Within r²SCAN+SOC, the (11-20) surface of AuInSn (R-3m) (9.3 Å film) is found to have a theoretical Eg of 0.00 eV.